formula; case; method; remark; result
H2O, assisted by H₃PO₄, cleaving the Si-Si bond of SiF₂-Si in water on an edge of a ten-atom silicon cluster capped with H modelling a (100) surface; microsolvated by 3 extra waters, 1 mol/L etchant, associative route; PBE0-D3(BJ)/SMD//B3LYP-D4; "this method missed its lab check; the change with temperature is unreliable"; "log10 of the Eyring rate per bond in s⁻¹ (80 °C, 1 mol/L of etchant) -0.8; log10 of the Eyring rate per bond in s⁻¹ (160 °C, 1 mol/L of etchant) -0.3"
wet-etch reaction in which aqueous OH⁻ breaks the Si-Si bond of silicon modeled as a Si(SiH₃)F₂-SiH₃ cluster; microsolvated by 2 extra waters, 1 mol/L etchant, associative route; r²SCAN-D4/SMD//B3LYP-D4; "this method missed its lab check; the change with temperature is unreliable"; log10 of the Eyring rate per bond in s⁻¹ (80 °C, 1 mol/L of etchant) 6.6